Simulation summary

When a Mo atom (bonded to 6 C, and to 4 Mo of the surface) of intact adsorbed Mo(C6H6)2 on clean Mo(110) (surface coverage 0.89 nm⁻²) is calculated with r2SCAN on r2SCAN+rVV10 geometries (remark: partly dissociated, with a bond stretched by over 18%), the Bader charge of Mo (ground state) is 0.79 e, the Bader charge of Mo (with the core hole, counting its charge) is 0.35 e and the adsorbate's gain of Bader electrons with the core hole (which overstates the charge transfer) is 1.16.